Simulation summary

| compound | space group | system | method | remark | result |
|---|---|---|---|---|---|
| orthorhombic Eu2CrMnBi4 | Imm2, No. 44 | - | GGA-PBE | - | net moment 0.04 μB/atom |
| rock salt VO | - | constrained to the VN lattice | r²SCAN | - | density of states within about 0.2 eV of the Fermi level 0.828 states/eV per atom; mean Fermi velocity 2.527 10⁵ m/s; spin polarisation near the Fermi level 70.27 %; largest spin moment on one atom 2.186 μB |
| monoclinic AuGaCl4 | C2/m, No. 12 | - | PBE+D3(BJ) | doubtful | hole mass (harmonic mean over directions) 3.266 m_e |
| monoclinic Ti4Pt3NiSi8 | Pm, No. 6 | - | PET-OMat-S (machine-learned potential) | - | energy of formation -0.50 eV/atom |